[r2SCAN+D3(BJ)] Na3V6N11 (P4bm), +3.6% (100) biaxial strain, out-of-plane dimension fixed: electron effective mass = 1.56 m_0
[r2SCAN+D3(BJ)] In5Ga3Se5S3 (Pm), +3% (001) biaxial strain, out-of-plane dimension fixed: electron effective mass = 0.14 m_0
[RPBE] W3MoO12 (P4): electron effective mass = 0.23 m_0
[PBEsol] h-WO3 (P6/mmm), P = 6 GPa: electron effective mass = 0.24 m_0; vs measured: WO3 (P21/c) at ambient pressure: electron mass 0.9 m_e (298 K, approximate value)
[PBE] CaPbHfTiO6 (P-421m) (remark: doubtful): electron effective mass = 0.79 m_0
[PBEsol] CSiO4 (I41md), +2.4% axial strain along [110] at fixed cross-section: electron effective mass = 0.46 m_0
[PBEsol] Al3P2As (P3m1): electron effective mass = 0.32 m_0
[mBJ] PbZrO3 (I4/m), with the lattice vectors of PbTiO3: electron effective mass = 0.41 m_0
[r2SCAN] HfSiO4 (P2), ε_[010] = -2.25%, uniaxial: electron effective mass = 0.61 m_0
[r2SCAN] Al2Se3 (R3), +2.25% (0001) biaxial strain: electron effective mass = 0.20 m_0
[PBE] CsSrBr3 (Pnma): electron effective mass = 0.34 m_0
[PBE] NaLiTa2S6 (R3) (remark: doubtful): electron effective mass = 0.49 m_0
[PBEsol] MnN2O6 (Pa-3), +2% axial strain along [111] at fixed cross-section (remark: doubtful): electron effective mass = 2.93 m_0
[PBEsol] CsRbI2 (P4/mmm): electron effective mass = 0.31 m_0
[PBEsol] Sr2HfTiO6 (Amm2): electron effective mass = 2.42 m_0
[revPBE] Y2ZrN2S2 (P-6m2): electron effective mass = 0.69 m_0